DFT results

## RhSi2 (C2/m), substitutional platinum impurity at the rhodium site (Pt_Rh), 1 in every 12 substituted
HSE06 results
substitution energy: 0.3 eV

## BiPd6O8 (Fm-3m), neutral palladium vacancy defect (v_Pd), 30-atom cell, μi = μi(pure element)
HSE06 results
remark: doubtful: it includes the strain energy of another functional's geometry
formation energy: 1.8 eV

## B2 ruthenium monoaluminide (Pm-3m), substitutional rhenium impurity at the ruthenium site (Re_Ru), 1 in every 16 substituted
r2SCAN+SOC results
density of states within about 0.4 eV of the Fermi level: 0.687 states/eV per atom

## SnIn4Te5 (I4/mmm)
HSE12s results
density of states within about 0.2 eV of the Fermi level: 0.454 states/eV per atom

## AuCu6Ga (Amm2)
PBEsol results
lattice constant a: 4.241 Å
lattice constant b: 5.218 Å
lattice constant c: 9.030 Å
density: 10.77 g/cm³
mean distance to the nearest neighbour: 2.563 Å
mean distance from Au to its 12 nearest neighbours: 2.620 Å

## Fe2Pt2PdNi3 (P4mm), neutral Ni-on-Fe antisite (next to 4 Ni, 4 Pd and 4 Pt), 32-atom cell
GAM results
density of states within about 0.4 eV of the Fermi level: 0.921 states/eV per atom
spin polarisation near the Fermi level: -60.89 %
net spin moment of the cell: 35.37 μB
largest spin moment on one atom: 3.303 μB

## Co7Ru5 (P-6m2)
PBEsol results
remark: doubtful
formation energy: 0.1 eV/atom

## SnAgF6 (P-1), neutral tin vacancy defect (v_Sn), calculated in a cell of 32 atoms
r²SCAN results
density of states within about 0.4 eV of the Fermi level: 0.327 states/eV per atom

## TlNO2 (P3121), (10-10) surface, 15.9 Å film
r2SCAN+rVV10 results
remark: doubtful: the cells may differ in a second way, such as a distortion that only some of them made, so their differences needn't come from the stated change
ionization potential: 5.4 eV

## Sn6S2SeTe3 (C2/m), Br substituting for Te (site 2 of 2), 1 in 9
r²SCAN results
remark: doubtful: the cells may differ in a second way, such as a distortion that only some of them made, so their differences needn't come from the stated change
lattice constant a: 7.638 Å
lattice constant b: 13.24 Å
lattice constant c: 7.472 Å
mean distance from the doped site to its 6 nearest neighbours: 3.278 Å
change in volume per atom: 2.935 %

## Pb4TeSO10 (Cm)
r²SCAN results
mean distance from S to its 4 nearest neighbours: 1.490 Å
mean distance from Te to its 4 nearest neighbours: 1.817 Å

## YSc2Al6 (P6/mmm)
r2SCAN+SOC results
density of states within about 0.2 eV of the Fermi level: 0.355 states/eV per atom

## ordered Ir2Te0.75S2.25 (P1)
PBEsol results
energy of mixing from Ir2S3 and Ir2Te3 in the Pbcn structure: 148.1 meV/atom

## RhPt3Al4 (R3), neutral Rh-on-Pt antisite, 32-atom cell, from the pure elements
SevenNet-0 (machine-learned potential) results
formation energy: -0.1 eV

## Sr2CuO3 (Immm), Ir substituting for Sr, 1 in 10
r²SCAN results
density of states within about 0.4 eV of the Fermi level: 0.263 states/eV per atom

## PdPt2NiS8 (C2/m)
N12 results
remark: doubtful: it includes the strain energy of another functional's geometry
energy of mixing from Pt3NiS8 and Pd3NiS8 in the R-3m structure: -0.37 meV/atom

## ordered InSe0.75S0.25 (Pm)
N12 results
hole mass (harmonic mean over directions): 0.229 m_e

## ordered Sn0.25Si0.75 (P-4m2)
r²SCAN results
lattice constant a: 4.036 Å
lattice constant c: 11.50 Å
density: 3.598 g/cm³
mean distance to the nearest neighbour: 2.457 Å
mean distance from Sn to its 4 nearest neighbours: 2.558 Å

## BaSrPd2P2 (P-3m1), (11-20) surface, 6.2 Å film
MACE-MPA-0 (machine-learned potential) results
surface energy: 0.9 J/m2

## Pd8MnV2, (100) slab, around 13 Å in thickness, indices relative to the ordered structure's axes, outermost Pd exchanged for Ag
HSE06 results
calculated band gap: 0.0 eV

## GaIr2YCa (Imm2), (010) surface, d_slab = 8.6 Å
HSE06 results
remark: doubtful: it includes the strain energy of another functional's geometry
surface energy: 1.4 J/m2

## SnAg2STe2 (Cmc2_1)
MS-B86bl results
median energy of the optical transitions: 2.381 eV

## VCr4Te8 (P-3m1)
PBEsol+DMFT results
largest lasting moment of a d shell in the paramagnet: 3.503 μB
largest instantaneous moment of a d shell: 3.725 μB

## TiZrMgO5 (Cmc2_1), substitutional niobium impurity at the titanium site (Nb_Ti), 1 in every 6 substituted
r²SCAN results
remark: doubtful: two programs disagree under PBEsol
net spin moment of the cell: 0.479 μB

## ZrHf2Co6Si6 (C2/m), neutral zirconium-on-hafnium antisite (Zr_Hf), calculated in a cell of 30 atoms
PBEsol results
density of states within about 0.4 eV of the Fermi level: 0.555 states/eV per atom

## VLi2F6 (P4_2/mnm)
r2SCAN+rVV10 results
largest spin moment on one atom: 0.835 μB

## V8Cr (I4/mmm), (100) surface, 8.8 Å film
PBEsol results
density of states within about 0.2 eV of the Fermi level: 1.220 states/eV per atom

## CoScBN (P4/nmm), neutral cobalt-on-scandium antisite (Co_Sc), calculated in a cell of 32 atoms
HSEsol results
largest spin moment on one atom: 2.074 μB

## MoW2TaAs6 (Cm), neutral tantalum-on-arsenic antisite (Ta_As) (next to 1 As, 1 Mo, 2 Ta and 1 W), calculated in a cell of 30 atoms
PBEsol results
density of states within about 0.4 eV of the Fermi level: 0.439 states/eV per atom

## SnZr2 (Pnma), (001) surface, d_slab = 13.7 Å
r2SCAN+SOC results
density of states within about 0.2 eV of the Fermi level: 0.863 states/eV per atom

## NiCdF4, (010) slab, approximately 10 Å in thickness, {110}-oriented in the parent tetragonal frame, bromine in place of the outermost fluorine
HSE06 results
remark: doubtful
electron affinity: 4.6 eV

## NiNbSi (Pnma)
HISS results
density of states within about 0.4 eV of the Fermi level: 0.376 states/eV per atom